Within DFT (PBEsol), the band of the O-H stretch of OH bonded to Si (5 modes per cell) at the reacting site before the step O-H* + SiMe3(NMe2) → O-SiMe3* + HNMe2 on fully OH-passivated Si(111) (one group on each first-layer atom) (1.2 nm² surface cell) (remark: not checked against measurements; an idealized termination) is found to have an infrared intensity (per cell, field normal to the surface) of 73 km/mol. Within DFT (PBEsol), the band of the O-C stretch of CH2 bonded to C and O (mixed with the C-C stretch of CH3 bonded to C; one mode per cell) at the reacting site after the step O-H* + SiMe3(OEt) → O-SiMe2(OEt)* + CH4 on amorphous SiO2 with 4.1 OH per nm² (1.5 nm² cell) (remark: not checked against measurements; one small patch, and a learned potential made the glass; the product may have lower forms) is found to have an infrared intensity (per cell, field normal to the surface) of 0.5 km/mol. Within DFT (PBEsol), the band of the antisymmetric N-H stretch of weakly hydrogen-bonded NH2 bonded to Si (2 modes per cell) at the reacting site after the step N-MoF5* + NH3 → N-MoF4(NH2)* + HF (earlier: MoF6 binds at N-H and loses F as HF; one surface proton had also moved) on β-Si₃N₄(0001) surface terminated with 6.0 NH₂ and 6.0 NH per nm² (1.5 nm² surface cell) (remark: not checked against measurements; the product may have lower forms) is found to have an infrared intensity (per cell, field normal to the surface) of 14 km/mol. The band of the antisymmetric Al-C stretch of CH3 bonded to Al (one mode per cell) at the reacting site after the step O-SiMe3* + AlMe3 → O-AlMe2* + SiMe4 (earlier: SiMe3(NMe2) binds at O-H and loses NMe2 as HNMe2) on hydroxylated α-Al₂O₃(0001) (15.3 bridging OH/nm²) (1.4 nm² surface cell) was studied in r2SCAN+rVV10 (remark: not checked against measurements; the product may have lower forms; less sure, as it couples to atoms that were held), where its infrared intensity (per cell, field normal to the surface) equals 0.3 km/mol. The band of the O-H stretch of OH bonded to two Zn (one mode per cell) at the reacting site before the step O-H* + O-ZnEt* → (O)2Zn* + C2H6 (earlier: ZnEt2 binds at O-H and loses Et as C2H6) on amorphous InGaZnO₄ slab bearing 6.9 OH per square nanometer of surface (1.2 nm² surface cell) was studied in rev-vdW-DF2 (remark: not checked against measurements; one small patch, and a learned potential made the glass), where its infrared intensity (per cell, field normal to the surface) equals 13 km/mol. Within DFT (PBEsol), the band of the bend of CH bonded to two C and Pt (the 6th highest in wavenumber of 7 such; 2 modes per cell) at the reacting site after the step Pt(MeCp)Me3 → Pt(MeCp)Me2* + Me* on Ru(0001), with a quarter layer of O in hcp hollows (2×2) (1.0 nm² cell) (remark: not checked against measurements; the product may have lower forms) is found to have an infrared intensity (per cell, field normal to the surface) of 4.4 km/mol. Within DFT (PBEsol), the band of the O-H stretch of hydrogen-bonded OH bonded to two Hf and Mo (one mode per cell) at the reacting site after the step N-H* + MoO2Cl2 → N-MoO2Cl* + HCl on aminated monoclinic HfO₂(001) bearing 3.8 μ-NH₂ and 3.8 μ-OH per nm² (1.1 nm² surface cell) (remark: not checked against measurements; the product may have lower forms) is found to have an infrared intensity (per cell, field normal to the surface) of 3.3 km/mol. Within DFT (PBEsol), the band of the rock of CH2 bonded to C and Ru (mixed with the rock of CH3 bonded to C; twist of CH2 bonded to C and Ru; the lower in wavenumber of 2 such; one mode per cell) at the reacting site after the step Ru(dmbd)(CO)3 → Ru(dmbd)(CO)2* + CO* (dmbd = 2,3-dimethylbutadiene) on adsorbate-free W(110) (1.1 nm² surface cell) (remark: not checked against measurements; the product may have lower forms) is found to have an infrared intensity (per cell, field normal to the surface) of 0.6 km/mol.